Simulation summary

r²SCAN-D4//ωB97X-D3(BJ) gives the gas-phase dissociative electron attachment e⁻ + SiMe3(dmae) → SiMe3 + dmae⁻ (dmae: 2-dimethylaminoethoxo) (remark: not checked against measurements) a 0 K thermochemical threshold energy of 2.99 eV.
r²SCAN-D4//ωB97X-D3(BJ) predicts that the dissociative (e,2e) reaction of gas-phase MoS yielding Mo⁺ and atomic S (remark: not checked against measurements) has a 0 K thermochemical threshold energy of 11.30 eV.
r²SCAN-D4//ωB97X-D3(BJ) predicts that the gas-phase dissociative ionization e⁻ + GeMe3(tBu) → GeMe2(tBu) + CH3⁺ + 2 e⁻ (remark: not checked against measurements) has a 0 K thermochemical threshold energy of 13.30 eV.
PBE0-D3(BJ)//ωB97X-D3(BJ) gives the gas-phase ion-pair formation e⁻ + PtCl(CO) → Pt(CO)⁺ + Cl⁻ + e⁻ (remark: not checked against measurements) a 0 K thermochemical threshold energy of 8.86 eV.
B2GP-PLYP-D3(BJ)//ωB97X-D3(BJ) predicts that the gas-phase dissociative electron attachment e⁻ + HfCl2(OiPr) → HfCl(OiPr) + Cl⁻ (remark: not checked against measurements; the spin-orbit correction may lower a closed shell slightly too much) has a 0 K thermochemical threshold energy of 1.59 eV.
ωB97M-V//ωB97X-D3(BJ) predicts that the gas-phase dissociative electron attachment e⁻ + GaMe2F → GaMe2⁻ + F (remark: not checked against measurements) has a 0 K thermochemical threshold energy of 4.83 eV.
CCSD(T)//ωB97X-D3(BJ) predicts that the reaction ZnH2(g) + e⁻ → ZnH⁺(g) + H(g) + 2e⁻ (remark: not checked against measurements) has a 0 K thermochemical threshold energy of 11.19 eV.
r²SCAN-D4//ωB97X-D3(BJ) gives the gas-phase dissociative electron attachment e⁻ + MoCp2(OH)2 → MoCp(OH)2 + Cp⁻ (remark: not checked against measurements; a ground state's spin is unsure) a 0 K thermochemical threshold energy of 0.72 eV.
PBE0-D3(BJ)//ωB97X-D3(BJ) gives the gas-phase ion-pair formation e⁻ + SiF(NMe2)2 → SiF(NMe2)⁺ + NMe2⁻ + e⁻ (remark: not checked against measurements) a 0 K thermochemical threshold energy of 10.28 eV.
r²SCAN-D4//ωB97X-D3(BJ) gives electron-impact ion-pair formation from gas-phase MoBr(CO)4 producing MoBr(CO)3⁻ and CO⁺ (remark: not checked against measurements) a 0 K thermochemical threshold energy of 11.51 eV.
B2GP-PLYP-D3(BJ)//ωB97X-D3(BJ) predicts that the gas-phase dissociative electron attachment e⁻ + SnMeBr2 → SnBr2 + CH3⁻ (remark: not checked against measurements) has a 0 K thermochemical threshold energy of 0.95 eV.
CCSD(T)//ωB97X-D3(BJ) predicts that the gas-phase dissociative ionization e⁻ + IrOCl → IrO⁺ + Cl + 2 e⁻ (remark: not checked against measurements; some of this molecule's thresholds have a large triples correction; spin-contaminated) has a 0 K thermochemical threshold energy of 13.59 eV.
PBE0-D3(BJ)//ωB97X-D3(BJ) predicts that the gas-phase dissociative ionization e⁻ + Fe(acac) → Fe⁺ + acac + 2 e⁻ (acac: acetylacetonato) (remark: not checked against measurements; a ground state's spin is unsure) has a 0 K thermochemical threshold energy of 11.19 eV.
r²SCAN-D4//ωB97X-D3(BJ) gives the gas-phase dissociative electron attachment e⁻ + AsH2(OtBu) → AsH(OtBu)⁻ + H (remark: not checked against measurements) a 0 K thermochemical threshold energy of 1.85 eV.
B2GP-PLYP-D3(BJ)//ωB97X-D3(BJ) predicts that F⁺ fragment ion production via e⁻ + AsF2 → AsF + F⁺ + 2e⁻ in the gas phase (remark: not checked against measurements) has a 0 K thermochemical threshold energy of 21.90 eV.
CCSD(T)//ωB97X-D3(BJ) predicts that the dipolar dissociation (DD) channel e⁻ + Ir(O)H2 → O⁻ + [IrH2]⁺ + e⁻ (gas phase) (remark: not checked against measurements; some of this molecule's thresholds have a large triples correction) has a 0 K thermochemical threshold energy of 11.90 eV.
B2GP-PLYP-D3(BJ)//ωB97X-D3(BJ) gives the gas-phase dissociative ionization e⁻ + Hf(NMe2)(OH)2 → Hf(OH)2 + NMe2⁺ + 2 e⁻ (remark: not checked against measurements; a ground state's spin is unsure; the ion is taken intact, though it has a lower isomer) a 0 K thermochemical threshold energy of 12.65 eV.
PBE0-D3(BJ)//ωB97X-D3(BJ) predicts that the gas-phase dissociative ionization e⁻ + SbH2(NMe2) → SbH(NMe2) + H⁺ + 2 e⁻ (remark: not checked against measurements) has a 0 K thermochemical threshold energy of 16.17 eV.
B2GP-PLYP-D3(BJ)//ωB97X-D3(BJ) gives the gas-phase dissociative ionization e⁻ + CH2SiMe3 → CH3Si(CH)(CH3)2 + H⁺ + 2 e⁻ (parent molecule: trimethylsilylmethyl radical) (remark: not checked against measurements) a 0 K thermochemical threshold energy of 17.91 eV.
CCSD(T)//ωB97X-D3(BJ) gives the gas-phase dissociative electron attachment e⁻ + Sc(OH)2 → Sc(OH)⁻ + OH (remark: not checked against measurements) a 0 K thermochemical threshold energy of 4.76 eV.
PBE0-D3(BJ)//ωB97X-D3(BJ) gives the gas-phase dissociative ionization e⁻ + ZrF2(NMe2)2 → ZrF(NMe2)2⁺ + F + 2 e⁻ (remark: not checked against measurements) a 0 K thermochemical threshold energy of 12.37 eV.
B2GP-PLYP-D3(BJ)//ωB97X-D3(BJ) predicts that the gas-phase electron-impact dissociative ionization Mn(O2CH) + e⁻ → O2CH⁺ (rearranged) + Mn + 2e⁻ (remark: not checked against measurements) has a 0 K thermochemical threshold energy of 11.22 eV.
ωB97M-V//ωB97X-D3(BJ) gives the gas-phase dissociative electron attachment e⁻ + GaCl2(dmp) → GaCl(dmp)⁻ + Cl (dmp: 3-dimethylaminopropyl) (remark: not checked against measurements) a 0 K thermochemical threshold energy of 3.34 eV.
PBE0-D3(BJ)//ωB97X-D3(BJ) predicts that the gas-phase ion-pair formation e⁻ + LuOF → LuF⁺ + O⁻ + e⁻ (remark: not checked against measurements) has a 0 K thermochemical threshold energy of 10.77 eV.